Simulation summary

Formula	Space group	Functional	Result
Sc3Ag3Au2	P-62m	r²SCAN	interband ε2 (3 eV) 7.9; interband ε2 (5 eV) 6.4
NbCoRu2	P4/mmm	r²SCAN	interband ε2 (3 eV) 29; interband ε2 (5 eV) 11
Ta2NiIr	P4/mmm	r²SCAN	interband ε2 (3 eV) 17; interband ε2 (5 eV) 12
Mg3Rh2PdSn3	P-62m	r²SCAN	interband ε2 (3 eV) 15; interband ε2 (5 eV) 8.8
TiOsSi	Ima2	r²SCAN	interband ε2 (3 eV) 23; interband ε2 (5 eV) 9.8
Sc4Pt2Al	R-3m	r²SCAN	interband ε2 (0.5 eV) 53; interband ε2 (0.75 eV) 37; interband ε2 (1 eV) 27; interband ε2 (1.25 eV) 23; interband ε2 (1.5 eV) 19; interband ε2 (2 eV) 14
Ag4Zn3Ga4	Pmmm	r²SCAN	interband ε2 (0.5 eV) 147; interband ε2 (0.75 eV) 93; interband ε2 (1 eV) 57; interband ε2 (1.25 eV) 42; interband ε2 (1.5 eV) 29; interband ε2 (2 eV) 18
Sr4SnBi	P4/mmm	r²SCAN	interband ε2 (3 eV) 14; interband ε2 (5 eV) 5.2
WMn4Al3	P4/mmm	r²SCAN	interband ε2 (0.5 eV) 21; interband ε2 (0.75 eV) 25; interband ε2 (1 eV) 26; interband ε2 (1.25 eV) 39; interband ε2 (1.5 eV) 33; interband ε2 (2 eV) 24
Y2IrZn16	R3m	r²SCAN	interband ε2 (3 eV) 15; interband ε2 (5 eV) 8.1
V6WAl	Pm-3	r²SCAN	interband ε2 (3 eV) 19; interband ε2 (5 eV) 12
Mg5PdIn4	P4/mmm	r²SCAN	interband ε2 (3 eV) 7.5; interband ε2 (5 eV) 1.7
SrAuGa2Ge	Imm2	r²SCAN	interband ε2 (3 eV) 15; interband ε2 (5 eV) 5.8
SrC18	P-62m	r²SCAN+rVV10	interband ε2 (0.5 eV) 3.7; interband ε2 (0.75 eV) 28; interband ε2 (1 eV) 15; interband ε2 (1.25 eV) 2.3; interband ε2 (1.5 eV) 2.2; interband ε2 (2 eV) 2.1
LaZr2	Cmcm	r²SCAN	interband ε2 (3 eV) 13; interband ε2 (5 eV) 5.7
Mg8Pd2Sn3	Cmmm	r²SCAN	interband ε2 (0.5 eV) 60; interband ε2 (0.75 eV) 65; interband ε2 (1 eV) 55; interband ε2 (1.25 eV) 42; interband ε2 (1.5 eV) 33; interband ε2 (2 eV) 23
face-centered cubic neodymium	-	r²SCAN	interband ε2 (3 eV) 12; interband ε2 (5 eV) 2.1
NbPdGa2	P4/mmm	r²SCAN	interband ε2 (3 eV) 15; interband ε2 (5 eV) 11
BaCuZn2	R3m	r²SCAN	interband ε2 (3 eV) 5.1; interband ε2 (5 eV) 4.1
ordered Ta2.5Nb2.5Ir	C2/m	r²SCAN	interband ε2 (3 eV) 17; interband ε2 (5 eV) 16
HfAu3Al	Pm-3m	r²SCAN	interband ε2 (3 eV) 9.6; interband ε2 (5 eV) 11
Ti2CuGa	P4/mmm	r²SCAN	interband ε2 (0.5 eV) 32; interband ε2 (0.75 eV) 30; interband ε2 (1 eV) 31; interband ε2 (1.25 eV) 32; interband ε2 (1.5 eV) 24; interband ε2 (2 eV) 16
Y2Au5Zn5	Pmmm	r²SCAN	interband ε2 (0.5 eV) 117; interband ε2 (0.75 eV) 65; interband ε2 (1 eV) 33; interband ε2 (1.25 eV) 20; interband ε2 (1.5 eV) 14; interband ε2 (2 eV) 8.8
TiNb2B2	P4/mbm	r²SCAN	interband ε2 (0.5 eV) 63; interband ε2 (0.75 eV) 39; interband ε2 (1 eV) 27; interband ε2 (1.25 eV) 21; interband ε2 (1.5 eV) 18; interband ε2 (2 eV) 26